{"compound": "Tl2AgTaTe4", "space_group": "I-42m", "method": "r2SCAN+rVV10", "ρ [g/cm³]": 7.93, "decomposition energy ΔE_d (compound minus competing phases) [meV/atom]": 27, "cohesion energy [eV/atom]": 3.58}